DFT results

We ran PBE on YNi<sub>2</sub>Pt<sub>3</sub> (Cmmm, no. 65) and found that its DOS near E<sub>F</sub> (about ±0.4 eV) is 0.929 states/eV per atom and its largest local spin magnetic moment μ<sub>spin</sub> is 0.000 μB.
We ran rev-vdW-DF2 on lautite (CuAsS) (Pnma) and found that its DOS near E<sub>F</sub> (about ±0.4 eV) is 0.107 states/eV per atom.
We ran PBE on a neutral Hf-site vacancy (site 1 of 2) in ordered Hf<sub>0.75</sub>Zr<sub>0.25</sub>C (Pmmm, no. 47) (32-atom supercell) and found that its DOS near E<sub>F</sub> (about ±0.4 eV) is 0.259 states/eV per atom.
When an O-for-N substitution (site 4 of 6) in ordered Hf<sub>0.5</sub>Ti<sub>0.5</sub>N (P3m1, no. 156) (dopant: O, 5.56%) is calculated with vdW-DF2, the DOS near E<sub>F</sub> (about ±0.4 eV) is 0.376 states/eV per atom.
We ran r2SCAN+SOC on an I-for-S substitution in TaSnS<sub>2</sub> (P6<sub>3</sub>/mmc, no. 194) (1-in-16 replacement) (remark: doubtful) and found that its DOS near E<sub>F</sub> (about ±0.4 eV) is 0.240 states/eV per atom.
When a Sb-for-Nb substitution (next to 3 S and 3 Se) in Nb<sub>2</sub>Mo<sub>2</sub>SSe<sub>7</sub> (P3m1, no. 156) (dopant: Sb, 25%) is calculated with LDA, the DOS near E<sub>F</sub> (about ±0.4 eV) is 0.357 states/eV per atom.
When TiMo2ReS8 (Pmm2, orthorhombic) is calculated with optB88-vdW, the DOS near E<sub>F</sub> (about ±0.4 eV) is 0.452 states/eV per atom.
When a P-for-Se substitution in 1T-titanium diselenide (P-3m1, no. 164) (dopant: P, 5.56%) is calculated with LDA, the DOS near E<sub>F</sub> (about ±0.4 eV) is 0.304 states/eV per atom.